Simulation summary

crystal	space group	system	method	result
(0001)-oriented MgZnTi2O6 surface	R3, rhombohedral	-	DFT (r2SCAN)	surface energy per unit area 1.00 J m-2
Rh6In2Si	Fm-3m	-	r2SCAN, with independent particles	film extinction coefficient at 365 nm 2.49; n (film, λ = 365 nm) 1.90
(102)-oriented SrZnBi2 surface	I4/mmm, tetragonal	-	r2SCAN+rVV10	surface energy per unit area 0.61 J m-2
Sc5P4Se	I4/m	(001) surface	DFT (r2SCAN)	workfunction 3.78 eV
HfOS	P213, cubic	-	r2SCAN+rVV10	magnetization M 0.00 μB per atom
β-PtO2	Pnnm	-	TASK	excess of the minimum direct energy gap over Eg (DFT, TASK functional) 0.23 eV
(121)-oriented YVO3 surface	Pnma, orthorhombic	-	DFT (r2SCAN)	surface energy per unit area 1.46 J m-2
Fe8Co2Ga	C2/m	(10-1) surface	DFT (r2SCAN)	workfunction 4.51 eV